DFT-r2SCAN predicts that Si3Ge (P-4m2) with Pb on 2.08% of the Si sites (7.5×10²⁰ cm⁻³) (ordered alloy, periodic array of neutral dopants, site beside 2 Si and 2 Ge, at the undoped r2SCAN lattice, site symmetry mm2, no spin-orbit coupling) (remark: not checked against measurements; another form is close in energy, and other methods may prefer it) has an energy of the conduction valley at 0.33 of the way from Γ to Z relative to the band edge (undoped host) of 0.189 eV and a change on doping in the energy of the conduction valley at 0.33 of the way from Γ to Z relative to the band edge of -0.012 eV.